First-principles data

Calculations on Ni2P3V (space group #26) with MACE-MPA-0 (machine-learned potential) (remark: without LO-TO splitting) yield a highest optical phonon frequency at Γ of 349 1/cm.
Calculations on a neutral Nb vacancy (site 7 of 7) in Nb13Rh3 (space group Amm2) (32-atom cell, Nb-rich) with hybrid DFT (HSE06) (remark: doubtful: it includes the strain energy of another functional's geometry) yield a formation enthalpy of 3.17 eV.
With DFT (r2SCAN), we obtain for a neutral Al-on-Ge antisite defect in Al3CaGe (space group #1) (25-atom cell, from the pure elements) (remark: doubtful: it includes the strain energy of another functional's geometry) a formation enthalpy of 0.27 eV.
With PET-MAD-S 1.6 (machine-learned potential), we obtain for In incorporated on the Au sublattice (6-fold site) in Au3Ni3Te8 (space group #166) (1 in 6) a ΔE_sub of -0.64 eV.
With DFT (LDA), we obtain for a thin (110)-oriented layer of As2Cs2In2S (about 12 Å thick (on the ordered crystal's own axes), with Tl for the outermost Cs) an electron affinity χ of 3.65 eV.
Calculations on Mg incorporated on the In sublattice in As3Ga2In2P (space group #35) (1 in 8) with hybrid DFT (HSE06) yield a calculated largest gap near EF of 0.903 eV and a calculated energy gap between occupied and unoccupied states of 0.000 eV.
With DFT (LDA), we obtain for GeSi3TiZr (space group #20) a density of electronic states g(E) within roughly 0.4 eV on either side of the Fermi level of 0.389 states/eV per atom.
With DFT (r2SCAN), we obtain for the (10-11) facet of O12Sc6Ta (space group #148) (11.8 Å film) a density of electronic states g(E) within roughly 0.2 eV on either side of the Fermi level of 0.458 states/eV per atom.
Calculations on Se incorporated on the O sublattice in Mg2O4Zr (space group #141) (1 in 16) with hybrid DFT (HSE06) yield a calculated largest gap near EF of 4.020 eV and a calculated energy gap between occupied and unoccupied states of 4.020 eV.
Calculations on a neutral vacancy on the Zn sublattice (next to 3 Cu and 5 Zn) in Cu4La3Zn7 (space group #12) (28-atom cell) with DFT (r2SCAN) yield an average nearest-neighbor outward relaxation at the defect site of 0.054 Å and a maximum displacement of a host atom from its unrelaxed position of 0.157 Å.
Calculations on an isolated sheet of I2Sn (space group #12) (2 layers) with HSE03 yield an electron affinity χ of 3.73 eV.
With TPSS, we obtain for Ge7Sn5 (space group #3) a density of electronic states g(E) within roughly 0.4 eV on either side of the Fermi level of 0.085 states/eV per atom.